DFT results

1. B4Mn2Mo (space group No. 71): PBE mass per unit volume 6.94 g cm⁻³, decomposition energy ΔEd (compound minus competing phases) 5 meV per atom, atomization energy per atom 6.05 eV/atom, density of states at the Fermi energy 0.31 per eV per atom
2. HfRb2S3 (space group No. 12): r2SCAN+rVV10 mass per unit volume 3.75 g cm⁻³, decomposition energy ΔEd (compound minus competing phases) 101 meV per atom, atomization energy per atom 4.56 eV/atom
3. B2 AlCo: r2SCAN mass per unit volume 6.28 g cm⁻³; vs experiment: density 6.14 g/cm³ (B2, from lattice parameters)
4. OsTa2W (space group No. 225): PBE mass per unit volume 18.46 g cm⁻³, decomposition energy ΔEd (compound minus competing phases) -48 meV per atom, atomization energy per atom 8.56 eV/atom, density of states at the Fermi energy 0.25 per eV per atom